DFT results

When CsZnMoF6 (No. 74) is calculated with r2SCAN+U, the cesium 5p occupation number per atom is 6.0, the mean energy of the filled cesium 5p states measured from the valence band edge is -7.34 eV, the zinc 3d occupation number per atom is 10, the mean energy of the filled zinc 3d states measured from the valence band edge is -4.20 eV, the molybdenum 4d occupation number per atom is 3.8 and the mean energy of the filled molybdenum 4d states measured from the valence band edge is -2.63 eV.
When TiRuAl (No. 63) is calculated with r²SCAN, the titanium 3d occupation number per atom is 2.8, the occupied Ti 3d band centre relative to E_F is -2.14 eV, the ruthenium 4d occupation number per atom is 7.5, the occupied Ru 4d band centre relative to E_F is -3.03 eV, the aluminum 3p occupation number per atom is 2.3 and the occupied Al 3p band centre relative to E_F is -3.61 eV.
When La2NiCu3Ge4 (No. 115) is calculated with r²SCAN, the copper 3d occupation number per atom is 9.7, the occupied Cu 3d band centre relative to E_F is -3.52 eV, the germanium 4s occupation number per atom is 1.5, the occupied Ge 4s band centre relative to E_F is -8.66 eV, the germanium 4p occupation number per atom is 3.1 and the occupied Ge 4p band centre relative to E_F is -3.06 eV.
When Ti2Co2Ir2ZnIn (No. 115) is calculated with r²SCAN, the zinc 3d occupation number per atom is 9.9, the occupied Zn 3d band centre relative to E_F is -7.00 eV, the indium 5s occupation number per atom is 1.2, the occupied In 5s band centre relative to E_F is -7.04 eV, the indium 5p occupation number per atom is 2.7 and the occupied In 5p band centre relative to E_F is -3.68 eV.
We ran r²SCAN on Sr2PtIrN2 (No. 47) and found that its platinum 5d occupation number per atom is 8.6, its occupied Pt 5d band centre relative to E_F is -3.77 eV, its iridium 5d occupation number per atom is 7.8, its occupied Ir 5d band centre relative to E_F is -2.58 eV, its nitrogen 2p occupation number per atom is 4.3 and its occupied N 2p band centre relative to E_F is -4.78 eV.
We ran r²SCAN on Mo3Rh5 (No. 38) and found that its molybdenum 4d occupation number per atom is 5.1, its occupied Mo 4d band centre relative to E_F is -2.84 eV, its rhodium 4d occupation number per atom is 8.1 and its occupied Rh 4d band centre relative to E_F is -3.30 eV.
When YAlGe (No. 187) is calculated with r²SCAN, the germanium 4p occupation number per atom is 3.1 and the occupied Ge 4p band centre relative to E_F is -3.85 eV.
When Pd4AgAu2 (P1) is calculated with r²SCAN, the palladium 4d occupation number per atom is 9.4, the occupied Pd 4d band centre relative to E_F is -2.04 eV, the silver 4d occupation number per atom is 9.8, the occupied Ag 4d band centre relative to E_F is -4.15 eV, the gold 5d occupation number per atom is 9.7 and the occupied Au 5d band centre relative to E_F is -3.94 eV.
When HfTaRu2 (No. 225) is calculated with r²SCAN, the hafnium 5d occupation number per atom is 2.9, the occupied Hf 5d band centre relative to E_F is -3.71 eV, the tantalum 5d occupation number per atom is 3.7, the occupied Ta 5d band centre relative to E_F is -3.67 eV, the ruthenium 4d occupation number per atom is 7.3 and the occupied Ru 4d band centre relative to E_F is -3.58 eV.
When NiIr3Sb8 (No. 10) is calculated with r²SCAN, the antimony 5p occupation number per atom is 3.2 and the occupied Sb 5p band centre relative to E_F is -3.27 eV.
When Ca2NiCoN2 (No. 136) is calculated with r²SCAN, the nickel 3d occupation number per atom is 8.7, the occupied Ni 3d band centre relative to E_F is -2.06 eV, the cobalt 3d occupation number per atom is 7.7, the occupied Co 3d band centre relative to E_F is -2.14 eV, the nitrogen 2p occupation number per atom is 4.5 and the occupied N 2p band centre relative to E_F is -4.24 eV.
We ran r2SCAN+rVV10 on LaAuSb2 (P4/nmm) and found that its lanthanum 5d occupation number per atom is 2.3, its occupied La 5d band centre relative to E_F is -2.65 eV, its lanthanum 4f occupation number per atom is 0.2, its occupied La 4f band centre relative to E_F is -1.45 eV, its gold 5d occupation number per atom is 9.7 and its occupied Au 5d band centre relative to E_F is -4.66 eV.
We ran r2SCAN+rVV10 on ZnBi (P63/mmc) and found that its zinc 3d occupation number per atom is 10, its occupied Zn 3d band centre relative to E_F is -7.82 eV, its bismuth 6s occupation number per atom is 2.0, its occupied Bi 6s band centre relative to E_F is -11.10 eV, its bismuth 6p occupation number per atom is 3.7 and its occupied Bi 6p band centre relative to E_F is -2.97 eV.
We ran r²SCAN on ZnGa6Al2 (No. 187) and found that its aluminum 3p occupation number per atom is 1.9 and its occupied Al 3p band centre relative to E_F is -4.72 eV.
When C7H13Cl2N3OPt (No. 2) is calculated with r2SCAN+rVV10, the carbon 2p occupation number per atom is 2.7, the mean energy of the filled carbon 2p states measured from the valence band edge is -5.25 eV, the oxygen 2p occupation number per atom is 5.0, the mean energy of the filled oxygen 2p states measured from the valence band edge is -4.10 eV, the chlorine 3p occupation number per atom is 5.6 and the mean energy of the filled chlorine 3p states measured from the valence band edge is -1.59 eV.
We ran r²SCAN on Rb2Pd(IO3)6 (No. 148) and found that its rubidium 4p occupation number per atom is 6.0, its mean energy of the filled rubidium 4p states measured from the valence band edge is -7.95 eV, its palladium 4d occupation number per atom is 7.9, its mean energy of the filled palladium 4d states measured from the valence band edge is -3.43 eV, its iodine 5p occupation number per atom is 2.3 and its mean energy of the filled iodine 5p states measured from the valence band edge is -4.88 eV.